Computed values

At the r2SCAN level, 1T-platinum disulfide [P-3m1, No. 164] (carriers: electrons, per-atom: 0.05) shows a SC transition temperature (r2SCAN, electron-doped, 0.05 e⁻/atom) of 4.8 K, an anisotropic T<sub>c</sub> at a doping of 0.05 electrons per atom (r2SCAN) of 4.9 K, an e-ph coupling parameter for 0.05 excess electrons per atom using the r²SCAN functional of 0.57 and an ω<sub>log</sub> (r2SCAN, electron doping of 0.05 e/atom) of 23.6 meV.